Calculated properties

We ran PET-OMAD, anharmonic (SCPH), static frequency at 300 K (on a structure that the potential relaxed and DFT didn't) on PdCs2C2 [P-3m1, No. 164] (temperature: 300) and found that its static frequency of the lowest optical mode at Γ at 300 K by SCPH in a learned potential is 25 cm⁻¹.